| Compound | Space group | Case | Method | Remark | Electron effective mass m* [m0] |
|---|---|---|---|---|---|
| As2Se3 | - | sheet | DFT-LDA | - | 0.95 |
| yttrium(III) chloride (YCl3) | C2/m | 2D sheet, 2-layer | r2SCAN+D3(BJ) | doubtful | 1.41 |